r2SCAN meta-GGA predicts that Zr3Cu2Zn in Cmmm has a width of the hyperbolic region of 0.00 eV and an average imaginary part of the interband relative permittivity (800–2500 nm) of 36.

r2SCAN meta-GGA gives ScPdAl in P-62m, hexagonal a width of the hyperbolic region of 0.00 eV and an average imaginary part of the interband relative permittivity (800–2500 nm) of 30.